Calculated properties

* AlGaSeS (space group #156), sheet, 2L: HSE06+D3 calculated minimum vertical band gap 2.948 eV, harmonic average of the effective mass of holes over crystal directions 3.652 m₀
* Ga6Ag (space group #123), Ga-site Sn (12-fold site), 1-in-24 replacement: HSE DOS near E_F (about ±0.4 eV) 0.334 states/eV per atom